DFT results

## chalcopyrite zinc tin diphosphide in I-42d, No. 122
r²SCAN+rVV10 results
relative total energy ΔE in the α-NaFeO2 structure: 294 meV atom⁻¹